Computed values

r2SCAN meta-GGA gives Sn6Si3C [R3m] an enthalpy of formation of 0.41 eV per atom.